Computed values

monoclinic rubidium sodium oxide RbNaO6 in C2/m / DFT-r2SCAN / mean distance from the Na site to its 14 nearest neighbours 2.793 Å
monoclinic sodium barium lead telluride Na2BaPb2Te4 in C2/m / DFT-PBEsol / mean distance from the Na site to its 14 nearest neighbours 3.916 Å